Computed values

GGA-PBEsol run on rock-salt TiC [Fm-3m] (remark: doubtful) finished: average band velocity magnitude at EF = 5.636 10⁵ m/s
GGA-PBEsol run on NbWMo2 [#6], (001) plane strained biaxially by -1% finished: cell parameter a = 5.422 Å, b = 4.436 Å, c-axis length = 5.546 Å, mass density = 12.36 g/cm3, average nearest-neighbor distance = 2.703 Å, shortest Mo–X distance (X in the first shell) = 2.699 Å
GGA-PBEsol run on ScInN2 [#123], +2.4% axial strain in the [110] direction finished: average volume per atom = 12.0 Å³/atom
GGA-PBEsol run on Co5N8 [#216], using the Co5O8 cell parameters finished: average nearest-neighbor distance = 1.822 Å, average first-shell bond length around the N site = 1.881 Å
GGA-PBEsol run on CoPtSi2 [#26], +1.12% shear, axes [100] and [010] finished: average nearest-neighbor distance = 2.289 Å, shortest Co–X distance (X in the first shell) = 2.256 Å, largest Co–ligand distance in the first coordination shell = 2.854 Å
r²SCAN run on MgHgS2 [#160], (0001) plane strained biaxially by +3% finished: min. optical phonon freq. at Γ (imag. as negative) = 46.63 1/cm
LDA run on Sr2BiNbO6 [#123] (remark: doubtful: it includes the strain energy of another functional's geometry) finished: E_form = -2.60 eV/atom
GGA-PBEsol run on K2PdF4 (potassium tetrafluoropalladate(II)) [#123] finished: static k value = 4.9
GGA-PBEsol run on Au3Cu5O4 [C2], on the lattice of In3Cu5O4 finished: average nearest-neighbor distance = 1.945 Å, average first-shell bond length around the Au site = 2.375 Å
GGA-PBE run on Cd2Zn2S3Se [#156], using the Mg2Zn2S3Se cell parameters (remark: without LO-TO splitting) finished: highest phonon wavenumber at q = 0 (without LO–TO splitting) = 340 1/cm
PBE+U run on Gd2Au2Sn [P4/mbm] finished: total magnetic moment per atom = 2.91 μ_B/atom
LDA run on BiSbS3, sheet finished: E_form = -0.35 eV/atom